Simulation summary

According to DFT (PBEsol), RuSbAs (space group Pmn2_1, #31) (remark: doubtful: the gap is so narrow that the bands may be inverted) has a directional harmonic mean hole mass ⟨1/mh*⟩⁻¹ of 0.506 m0.
At the PET-MAD-S 1.6 (machine-learned potential) level, HgInPTe (space group R3m, #160) ((10-10)-plane biaxial strain: +1.5%) (remark: without LO-TO splitting) shows a highest phonon wavenumber at q = 0 (without LO–TO splitting) of 290 1/cm.
At the WC level, Ga5Sb3N6As2 (space group P3m1) shows a DOS near EF (about ±0.4 eV) of 0.264 states/eV per atom.
At the DFT (PBEsol) level, LaZnGa2 (space group R-3m, #166) shows an elastic stiffness constant C13 of 48.22 GPa, an elastic stiffness constant C33 of 103.2 GPa, an elastic stiffness constant C44 of 58.93 GPa, a Poisson's ratio (Voigt–Reuss–Hill average) of 0.252, a longitudinal wave velocity of the polycrystalline aggregate of 4.394 km s⁻¹ and a vt (polycrystal) of 2.529 km s⁻¹.
According to MACE-MPA-0 (machine-learned potential), RuSe2 (space group P4_2/mnm, #136) has a min. optical phonon freq. at Γ (imag. as negative) of 15.03 1/cm.
At the DFT (PBEsol) level, Sn2HfGeN4 (space group Cm, #8) (uniaxial strain ∥ [010]: +3%, transverse dimensions constant) (remark: without LO-TO splitting) shows a highest phonon wavenumber at q = 0 (without LO–TO splitting) of 746 1/cm.
At the DFT (PBEsol) level, Ba4As2BrI (space group R-3m, #166) shows a min. optical phonon freq. at Γ (imag. as negative) of 30.21 1/cm.
At the WC level, Y2In2S (space group R-3m, #166) shows a DOS near EF (about ±0.2 eV) of 0.633 states/eV per atom.